Computed values

LDA on r2SCAN+rVV10 geometries gives an unsupported 7-cation-layer (001) slab cleaved from ferroelectric o-ZrO$_2$ (Pca21) (polar along c, both faces bare and identified by their as-cleaved polarity) (remark: not checked against measurements; the film left that phase as it relaxed, and what it became depends on the search) a vacuum level of the positively polarized surface relative to the negatively polarized surface of 0.02 eV.

HSE06 on r2SCAN+rVV10 geometries gives an unsupported 8-cation-layer (011) slab cleaved from ferroelectric o-HfO$_2$ (Pca21) (c is the polar axis, 3 O exchanged for 2 N, 1× per 37 Å² on each surface) (remark: not checked against measurements) a vacuum level of the positively polarized surface relative to the negatively polarized surface of -0.75 eV.

r2SCAN+rVV10 gives an unsupported 6-cation-layer (001) slab cleaved from ferroelectric o-Hf$_{0.5}$Zr$_{0.5}$O$_2$ (Pca21) (alternating hafnium and zirconium planes, polar c axis, oxygen replaced with chlorine in a 1:2 ratio, 1 O replaced for every 26 Å² of each face, faces designated by the polarization as cut) (remark: not checked against measurements; the film left that phase as it relaxed, and what it became depends on the search) a vacuum level of the positively polarized surface relative to the negatively polarized surface of -0.19 eV.